Calculated properties

| formula | space group | functional | result |
|---|---|---|---|
| Mg3Pd2In2 | R-3m | r2SCAN meta-GGA | average QTAIM atomic volume of Mg 6.9 Å^3; average QTAIM atomic volume of Pd 31.1 Å^3; average QTAIM atomic volume of In 25.8 Å^3 |
| trigonal AgMgVCl₆ | P3̄1c | r2SCAN+U | splitting between the top valence band and the next same-spin band 0.00 eV |